DFT results

- AlTi₂N₃ [P6₃mc], lattice fixed to that of In₂AlN₃: optB88-vdW computed band gap 0.00 eV
- Ti₂SnPb₃O₉ [Cm]: DFT-LDA hole mass (harmonic mean over directions) 0.583 m_e
- Pt₂SrPbO₆ [P6̄m2]: mBJ electron effective mass 0.90 electron masses
- GaNaSSe, isolated sheet: DFT (PBE) density of states within about 0.2 eV of the Fermi level 1.438 states/eV per atom
- Ta2WC3 [C2/m]: DFT (PBEsol) shortest distance from Ta to its first shell of neighbours 2.194 Å, longest distance from Ta to its first shell of neighbours 2.222 Å
- ordered PbSe₀.₄Te₀.₆ [C2/m], +0.5% (001) biaxial strain: DFT (PBEsol) (remark: doubtful) electron effective mass 0.12 electron masses
- WMo [Ama2], +1.2% uniaxial strain along [010]: r2SCAN meta-GGA volume 16.1 Å³ per atom
- AlInPSb [R3m], +1% (0001) biaxial strain: CHGNet 0.3.0 (machine-learned potential) (remark: doubtful: it relaxed to a cell whose proportions differ from the given one's by over 8%) volume 26.7 Å³ per atom